Calculated properties

Ca$_{2}$BaTe$_{3}$ (space group P-3m1, No. 164) | PET-OMAD-S (machine-learned potential) | lowest zone-center optical phonon frequency (negative if imaginary): 62.42 cm^-1 | average lattice thermal conductivity at 300 K: 3.546 W/m·K | phonon thermal conductivity perpendicular to the c-axis at 300 K: 3.537 W/m·K | κ$_{L}$ along the c axis at 300 K: 3.563 W/m·K | direction-averaged lattice contribution to the thermal conductivity at 300 K with every element isotopically pure: 3.628 W/m·K
Pd$_{3}$Ag$_{2}$AuO$_{6}$ (space group P2/m, No. 10) | HSE06 | lowest zone-center optical phonon frequency (negative if imaginary): 77.34 cm^-1